Simulation summary

a free-standing (201) slab of antipolar orthorhombic (Pbca) ZrO2 with 8 cation layers (hkl in the 10.1 × 5.3 × 5.1 Å cell setting, 3 H2O/75 Å² adsorbed on each face) was studied in r2SCAN+rVV10 (remark: not checked against measurements), where its surface stress along the cell's 5.26 Å edge (positive if tensile) equals -0.65 N/m, its surface stress perpendicular to the cell's 5.26 Å edge (positive if tensile) equals 2.14 N/m and its magnitude of the shear surface stress along the cell's 5.26 Å edge equals 0.00 N/m.